When In at the C position (In_C) in 3C-SiC [No. 216] (net charge: +2, unpaired electrons: 3, free-carrier scattering omitted) is calculated with r2SCAN + T-matrix and Boltzmann transport (remark: this method missed its lab check on dopants that give free carriers; the defect's scattering is probably a little low; leaves out scattering by the defect's spin or reorientation; may not be converged in the phonon mesh), the critical defect density nc for a 10% loss of lattice thermal conductivity (LTC) at 300 K is 3e+18 cm⁻³ and the critical defect density nc for a 50% loss of lattice thermal conductivity (LTC) at 300 K is 4.6e+19 cm⁻³.